First-principles data

An In atom (with a share of the trapped electrons; neighbours O at 2.05, 2.10, 2.17 and 2.28 Å; nearest metal In at 2.76 Å; 2.39 Å from the defect) at an O vacancy holding one H (charge -1; as H on metal; the missing O was bonded to 1 In and 2 Zn; nearest metals Zn at 1.9 Å, Zn at 2.2 Å, In at 2.4 Å, In at 2.8 Å and Zn at 3.1 Å) in In-Ga-Zn oxide (amorphous, 2:1:3 metal atomic ratio) was studied in DFT (r2SCAN) (remark: a learned potential made the glass; it may ionize in a larger cell; metals trap two of the electrons, and in HSE06 such forms are almost never as stable as charge +1), where its s-electron gain inside the atomic sphere vs. the same atom with no defect equals 0.10.
Within DFT (r2SCAN), an In atom (with a share of the trapped electrons; neighbours O at 2.21, 2.25, 2.28, 2.28 and 2.35 Å; nearest metal Ga at 2.81 Å; 1.78 Å from the defect) at an O vacancy (charge 0; the missing O was bonded to 2 In and 1 Ga; nearest metals Ga at 1.6 Å, In at 1.8 Å, In at 2.4 Å, Ga at 3.3 Å and Zn at 3.4 Å) in amorphous phase of InGaZnO4 (3 K/ps quench) (remark: a learned potential made the glass) is found to have a s-electron gain inside the atomic sphere vs. the same atom with no defect of 0.09.
An In atom (with a share of the trapped electrons; neighbours O at 2.10, 2.15 and 2.15 Å; nearest metal In at 2.74 Å; 2.76 Å from the defect) at interstitial H (charge -1; as a hydroxyl; nearest metals In at 2.6 Å, Zn at 2.6 Å, In at 2.7 Å, In at 2.8 Å and Zn at 2.9 Å) in In-Ga-Zn oxide (amorphous, 10:1:1 metal atomic ratio) was studied in DFT (r2SCAN) (remark: a learned potential made the glass; it may ionize in a larger cell; metals trap two of the electrons, and in HSE06 such forms are almost never as stable as charge +1), where its s-electron gain inside the atomic sphere vs. the same atom with no defect equals 0.16.
Within DFT (r2SCAN), an In atom (with a share of the trapped electrons; neighbours O at 2.12, 2.15, 2.27 and 2.39 Å; nearest metal In at 2.96 Å; 1.67 Å from the defect) at an O vacancy (charge 0; the missing O was bonded to 2 In and 1 Ga; nearest metals In at 1.7 Å, In at 1.9 Å, Ga at 2.3 Å, In at 3.3 Å and In at 3.7 Å) in In-Ga-Zn oxide (amorphous, 3:1:2 metal atomic ratio) (remark: a learned potential made the glass; it may ionize in a larger cell) is found to have a s-electron gain inside the atomic sphere vs. the same atom with no defect of 0.12.
An In atom (with a share of the trapped electrons; neighbours O at 2.15, 2.15, 2.16, 2.30 and 2.44 Å; nearest metal In at 3.12 Å; 4.74 Å from the defect) at interstitial H (charge -1; as a hydroxyl; nearest metals In at 2.6 Å, In at 2.6 Å, In at 3.2 Å, Ga at 3.2 Å and In at 3.3 Å) in amorphous In-Ga-O with In:Ga = 3:1 was studied in DFT (r2SCAN) (remark: a learned potential made the glass; it may ionize in a larger cell; metals trap two of the electrons, and in HSE06 such forms are almost never as stable as charge +1), where its s-electron gain inside the atomic sphere vs. the same atom with no defect equals 0.07.
Within DFT (r2SCAN), a Zn atom (with a share of the trapped electrons; neighbours O at 1.95, 1.99 and 2.07 Å; nearest metal In at 2.67 Å; 1.75 Å from the defect) at an O vacancy holding one H (charge -1; as H on metal; the missing O was bonded to 3 Ga; nearest metals In at 1.6 Å, Zn at 1.7 Å, In at 2.6 Å, Ga at 2.7 Å and Zn at 3.9 Å) in amorphous In-Ga-Zn oxide (In:Ga:Zn = 1:2:1) (remark: a learned potential made the glass; metals trap two of the electrons, and in HSE06 such forms are almost never as stable as charge +1) is found to have a s-electron gain inside the atomic sphere vs. the same atom with no defect of 0.05.
A Ga atom (with a share of the trapped electrons; neighbours O at 1.88, 1.90 and 1.96 Å; nearest metal In at 2.73 Å; 1.24 Å from the defect) at an O vacancy (charge 0; the missing O was bonded to 1 In and 2 Ga; nearest metals Ga at 1.2 Å, In at 1.9 Å, Ga at 2.1 Å, Ga at 3.3 Å and Zn at 3.4 Å) in In-Ga-Zn oxide (amorphous, 2:1:2 metal atomic ratio) was studied in DFT (r2SCAN) (remark: a learned potential made the glass; it may ionize in a larger cell), where its s-electron gain inside the atomic sphere vs. the same atom with no defect equals 0.11.
Within DFT (r2SCAN), a Ga atom (with a share of the trapped electrons; neighbours O at 1.91, 1.93 and 1.95 Å; nearest metal Ga at 2.45 Å; 1.14 Å from the defect) at an O vacancy holding one H (charge -1; as H on metal; the missing O was bonded to 3 Ga; nearest metals Ga at 1.1 Å, Ga at 1.6 Å, Ga at 2.5 Å, Ga at 3.1 Å and Ga at 3.4 Å) in amorphous-phase Ga2O3 (remark: a learned potential made the glass; metals trap two of the electrons, and in HSE06 such forms are almost never as stable as charge +1) is found to have a s-electron gain inside the atomic sphere vs. the same atom with no defect of 0.12.
Within DFT (r2SCAN), an In atom (with a share of the trapped electrons; neighbours O at 2.13, 2.16 and 2.19 Å; nearest metal In at 3.18 Å; 2.95 Å from the defect) at interstitial H (charge -1; as a hydroxyl; nearest metals In at 2.9 Å, In at 2.9 Å, In at 2.9 Å, In at 3.0 Å and In at 3.0 Å) in amorphous-phase In2O3 (remark: a learned potential made the glass; it may ionize in a larger cell; metals trap two of the electrons, and in HSE06 such forms are almost never as stable as charge +1; includes a lasting rearrangement of the glass) is found to have a s-electron gain inside the atomic sphere vs. the same atom with no defect of 0.15.
A Zn atom (with a share of the trapped electrons; neighbours O at 1.97, 2.01 and 2.11 Å; nearest metal Ga at 2.57 Å; 3.63 Å from the defect) at interstitial H (charge -1; as a hydroxyl; nearest metals Zn at 2.4 Å, Zn at 2.5 Å, In at 2.7 Å, Zn at 2.8 Å and Zn at 3.3 Å) in In-Ga-Zn oxide (amorphous, 1:1:2 metal atomic ratio) was studied in DFT (r2SCAN) (remark: a learned potential made the glass; metals trap two of the electrons, and in HSE06 such forms are almost never as stable as charge +1; includes a lasting rearrangement of the glass), where its s-electron gain inside the atomic sphere vs. the same atom with no defect equals 0.05.
Within DFT (r2SCAN), an In atom (with a share of the trapped electrons; neighbours O at 2.12, 2.14, 2.20 and 2.63 Å; nearest metal In at 2.69 Å; 2.9 Å from the defect) at interstitial H (charge -1; as a hydroxyl; nearest metals In at 2.4 Å, In at 2.4 Å, In at 2.5 Å, In at 2.9 Å and Ga at 3.0 Å) in In-Ga-Zn oxide (amorphous, 4:1:1 metal atomic ratio) (remark: a learned potential made the glass; metals trap two of the electrons, and in HSE06 such forms are almost never as stable as charge +1; includes a lasting rearrangement of the glass) is found to have a s-electron gain inside the atomic sphere vs. the same atom with no defect of 0.12.
Within DFT (r2SCAN), a Zn atom (with a share of the trapped electrons; neighbours O at 1.92 and 1.97 Å; nearest metal Zn at 2.39 Å; 1.49 Å from the defect) at an O vacancy (charge 0; the missing O was bonded to 4 Zn; nearest metals Zn at 1.5 Å, Zn at 1.8 Å, Zn at 1.9 Å, Zn at 2.8 Å and Zn at 3.3 Å) in In-Ga-Zn oxide (amorphous, 1:1:4 metal atomic ratio) (remark: a learned potential made the glass) is found to have a s-electron gain inside the atomic sphere vs. the same atom with no defect of 0.11.
An In atom (with a share of the trapped electrons; neighbours O at 2.10, 2.25, 2.33 and 2.40 Å; nearest metal In at 2.82 Å; 2.94 Å from the defect) at interstitial H (charge -1; as a hydroxyl; nearest metals In at 2.6 Å, In at 2.7 Å, In at 2.9 Å, In at 2.9 Å and Ga at 3.2 Å) in In-Ga-Zn oxide (amorphous, 3:2:1 metal atomic ratio) was studied in DFT (r2SCAN) (remark: a learned potential made the glass; it may ionize in a larger cell; metals trap two of the electrons, and in HSE06 such forms are almost never as stable as charge +1), where its s-electron gain inside the atomic sphere vs. the same atom with no defect equals 0.17.
An In atom (with a share of the trapped electrons; neighbours O at 2.13, 2.22 and 2.32 Å; nearest metal In at 2.77 Å; 4.4 Å from the defect) at interstitial H (charge -1; as a hydroxyl; nearest metals In at 2.5 Å, In at 2.7 Å, Ga at 2.8 Å, In at 2.8 Å and In at 2.9 Å) in amorphous In-Ga-Zn oxide (In:Ga:Zn = 2:2:1) was studied in DFT (r2SCAN) (remark: a learned potential made the glass; metals trap two of the electrons, and in HSE06 such forms are almost never as stable as charge +1), where its s-electron gain inside the atomic sphere vs. the same atom with no defect equals 0.14.
Within DFT (r2SCAN), a Ga atom (with a share of the trapped electrons; neighbours O at 1.89, 1.90 and 1.93 Å; nearest metal In at 2.60 Å; 2.55 Å from the defect) at interstitial H (charge -1; as a hydroxyl; nearest metals Ga at 2.5 Å, In at 2.5 Å, Ga at 2.6 Å, Ga at 3.0 Å and Ga at 3.0 Å) in In-Ga-Zn oxide (amorphous, 2:3:1 metal atomic ratio) (remark: a learned potential made the glass; it may ionize in a larger cell; metals trap two of the electrons, and in HSE06 such forms are almost never as stable as charge +1) is found to have a s-electron gain inside the atomic sphere vs. the same atom with no defect of 0.10.
A Ga atom (with a share of the trapped electrons; neighbours O at 1.83, 1.88 and 1.89 Å; nearest metal In at 2.57 Å; 2.67 Å from the defect) at an O vacancy holding one H (charge -1; as H on metal; the missing O was bonded to 2 Ga and 1 Zn; nearest metals Zn at 1.9 Å, Ga at 2.0 Å, Ga at 2.7 Å, Ga at 3.2 Å and In at 3.4 Å) in In-Ga-Zn oxide (amorphous, 1:3:2 metal atomic ratio) was studied in DFT (r2SCAN) (remark: a learned potential made the glass; metals trap two of the electrons, and in HSE06 such forms are almost never as stable as charge +1), where its s-electron gain inside the atomic sphere vs. the same atom with no defect equals 0.09.
Within DFT (r2SCAN), a Ga atom (with a share of the trapped electrons; neighbours O at 1.89, 1.90 and 1.96 Å; nearest metal In at 2.87 Å; 1.43 Å from the defect) at an O vacancy (charge 0; the missing O was bonded to 1 In, 1 Ga and 1 Zn; nearest metals Ga at 1.4 Å, In at 1.8 Å, Zn at 2.0 Å, In at 3.6 Å and In at 3.8 Å) in amorphous In-Ga-Zn oxide (In:Ga:Zn = 2:1:1) (remark: a learned potential made the glass) is found to have a s-electron gain inside the atomic sphere vs. the same atom with no defect of 0.09.
Within DFT (r2SCAN), an In atom (with a share of the trapped electrons; neighbours O at 2.18, 2.18, 2.45 and 2.53 Å; nearest metal Ga at 2.67 Å; 3.57 Å from the defect) at interstitial H (charge -1; as a hydroxyl; nearest metals Ga at 2.5 Å, Ga at 2.5 Å, Ga at 2.7 Å, Ga at 3.0 Å and Ga at 3.1 Å) in amorphous In-Ga-O with In:Ga = 1:5 (remark: a learned potential made the glass; metals trap two of the electrons, and in HSE06 such forms are almost never as stable as charge +1; includes a lasting rearrangement of the glass) is found to have a s-electron gain inside the atomic sphere vs. the same atom with no defect of 0.24.
Within DFT (r2SCAN), an In atom (with a share of the trapped electrons; neighbours O at 2.09, 2.25, 2.34 and 2.45 Å; nearest metal Ga at 2.61 Å; 1.09 Å from the defect) at an O vacancy (charge 0; the missing O was bonded to 1 In and 2 Ga; nearest metals In at 1.1 Å, Ga at 1.5 Å, Ga at 3.2 Å, Ga at 3.3 Å and Ga at 3.4 Å) in In-Ga-Zn oxide (amorphous, 1:4:1 metal atomic ratio) (remark: a learned potential made the glass; includes a lasting rearrangement of the glass) is found to have a s-electron gain inside the atomic sphere vs. the same atom with no defect of 0.17.
An In atom (with a share of the trapped electrons; neighbours O at 2.09, 2.16 and 2.33 Å; nearest metal Zn at 2.63 Å; 4.2 Å from the defect) at interstitial H (charge -1; as a hydroxyl; nearest metals Ga at 2.2 Å, Zn at 2.2 Å, Ga at 2.5 Å, Zn at 2.6 Å and In at 3.1 Å) in In-Ga-Zn oxide (amorphous, 4:2:3 metal atomic ratio) was studied in DFT (r2SCAN) (remark: a learned potential made the glass; metals trap two of the electrons, and in HSE06 such forms are almost never as stable as charge +1; includes a lasting rearrangement of the glass), where its s-electron gain inside the atomic sphere vs. the same atom with no defect equals 0.16.
An In atom (with a share of the trapped electrons; neighbours O at 2.06, 2.20, 2.43 and 2.46 Å; nearest metal Zn at 2.79 Å; 1.67 Å from the defect) at an O vacancy (charge 0; the missing O was bonded to 1 In and 3 Zn; nearest metals In at 1.7 Å, Zn at 1.7 Å, Zn at 1.7 Å, Zn at 2.6 Å and Zn at 3.3 Å) in amorphous In-Zn-O with In:Zn = 1:1 was studied in DFT (r2SCAN) (remark: a learned potential made the glass), where its s-electron gain inside the atomic sphere vs. the same atom with no defect equals 0.11.
Within DFT (r2SCAN), a Ga atom (with a share of the trapped electrons; neighbours O at 1.92, 1.92 and 1.97 Å; nearest metal Zn at 2.57 Å; 1.65 Å from the defect) at an O vacancy (charge 0; the missing O was bonded to 1 Ga and 3 Zn; nearest metals Zn at 1.5 Å, Ga at 1.7 Å, Zn at 2.0 Å, Zn at 3.1 Å and Zn at 3.2 Å) in amorphous Ga-Zn-O with Ga:Zn = 1:2 (remark: a learned potential made the glass) is found to have a s-electron gain inside the atomic sphere vs. the same atom with no defect of 0.15.
An In atom (with a share of the trapped electrons; neighbours O at 2.16, 2.20, 2.24, 2.25 and 2.30 Å; nearest metal Ga at 2.95 Å; 3.12 Å from the defect) at an O vacancy holding one H (charge -1; as H on metal; the missing O was bonded to 1 In and 2 Ga; nearest metals Ga at 1.9 Å, Ga at 2.0 Å, In at 2.2 Å, In at 3.1 Å and Ga at 3.2 Å) in amorphous In-Ga-O with In:Ga = 1:1 was studied in DFT (r2SCAN) (remark: a learned potential made the glass; it may ionize in a larger cell; metals trap two of the electrons, and in HSE06 such forms are almost never as stable as charge +1), where its s-electron gain inside the atomic sphere vs. the same atom with no defect equals 0.06.
Within DFT (r2SCAN), an In atom (with a share of the trapped electrons; neighbours O at 2.15 and 2.18 Å; nearest metal Zn at 2.85 Å; 1.23 Å from the defect) at an O vacancy (charge 0; the missing O was bonded to 1 In and 3 Zn; nearest metals In at 1.2 Å, Zn at 2.0 Å, Zn at 2.4 Å, Zn at 2.8 Å and Zn at 3.3 Å) in In-Ga-Zn oxide (amorphous, 3:1:1 metal atomic ratio) (remark: a learned potential made the glass) is found to have a s-electron gain inside the atomic sphere vs. the same atom with no defect of 0.28.